DFT results

L10 FePt [P4/mmm] by MEAM (force field) => energy relative to the CsCl type structure -256.1 meV/atom
La2ScIn9 [P-3m1], (0001) biaxial strain, ε = +3% by GGA-PBEsol => strain normal to the (0001) plane -2.385 %
La3Cr5TiO14 [P321] by PBE+U => formation energy -2.83 eV/atom
Ti2SeS [Imm2] by LAK => density of states within about 0.2 eV of the Fermi level 0.161 states/eV per atom, mean Fermi velocity 2.495 10⁵ m/s
In4SbAs3 [P-43m], +3% biaxial strain in (001), no Poisson relaxation by GFN1-xTB (tight binding) => energy relative to the unstrained cell 16.51 meV/atom, mean in-plane stress, positive in tension 2.780 GPa
Co4Pd [Cmcm], +1.5% uniaxial deformation along [100] by MEAM (force field) => volume 12.0 Å³/atom
NaNbO3 [R3c] by GGA-PBEsol => elastic constant C33 199.3 GPa, elastic constant C44 40.94 GPa, Poisson's ratio (Hill average) 0.303, longitudinal speed of sound in a polycrystal 6.380 km/s, transverse speed of sound in a polycrystal 3.390 km/s, elastic Debye temperature 493.6 K
K2TaNbO6 [C2] by r²SCAN => volume 15.8 Å³/atom